DFT results

monoclinic InAl2Sb3 (Cc) was studied in r2SCAN+rVV10, where its static permittivity that screens a point charge equals 12.9.

orthorhombic ordered In0.5GaAl0.5O3 (Pna21) was studied in r²SCAN, where its shear modulus equals 54 GPa and its Young's modulus equals 140 GPa.

the tetragonal Ta5GeB2 (001) surface (I4/mcm) was studied in BEEF-vdW, on RPBE's structures, where its adsorption energy of H by BEEF-vdW equals -1.10 eV.

Within HSE, monoclinic lanthanum phosphate (P21/c) is found to have a theoretical band gap of 7.5 eV. In the lab, it shows a band gap of 8.7 eV.

the pyrochlore Y2Mn2O7 (331) surface was studied in r2SCAN+U+rVV10 (remark: may be polar), where its surface energy equals 1.8 J/m².

the monoclinic CaBi2O4 (100) surface (C2/m) was studied in HSE06, as a correction to r2SCAN+rVV10, where its ionisation energy by HSE06 at the most stable face equals 5.14 eV and its electron affinity by HSE06 equals 1.42 eV.

Within r²SCAN, orthorhombic Y2CuGe3 (Fmmm) is found to have a density of 6.41 g/cm³, an energy above competing phases of 17 meV/atom, a cohesive energy of 4.70 eV/atom and a states at Fermi level of 0.26 per eV per atom.

Within r2SCAN+rVV10, orthorhombic KNaAg2GeS4 (F222) is found to have a formation energy of -0.7 eV per atom.

Within r²SCAN, the full-Heusler ScCo2Ge (210) surface is found to have a surface energy of 2.0 J/m².

Within r²SCAN, orthorhombic Mg2CuZn (Cmcm) is found to have a theoretical band gap of 0.0 eV.

Within r²SCAN, YZr5N6 (C2/m) (remark: 100% if the elements aren't told apart) is found to have a share of the equilibrium shape on its main form of face of 67 %.

Within HSE, monoclinic Sn2Ge2O7 (C2) is found to have a theoretical band gap of 2.8 eV.

Within r²SCAN, the Ruddlesden-Popper Sr3Fe2O6 (001) surface (I4/mmm) (remark: on (001), next to O and Sr) is found to have a barrier to splitting adsorbed H2 in r2SCAN of 1.79 eV, a barrier to splitting gaseous H2 in r2SCAN of 1.705 eV and a transition-state energy for splitting H2 in r2SCAN of 1.71 eV.

Within r2SCAN+U+rVV10, In3CrO6 (R-3) is found to have a bulk modulus of 184 GPa.

The (10-10) surface of wurtzite MgSe (P63mc) was studied in the study of adsorption in HSE06 (starting from r2SCAN's structures), where its adsorption energy of H by HSE06 equals 1.86 eV.

rhombohedral KAg (R-3m) was studied in r2SCAN+rVV10, where its shear modulus equals 4 GPa and its Young's modulus equals 10 GPa.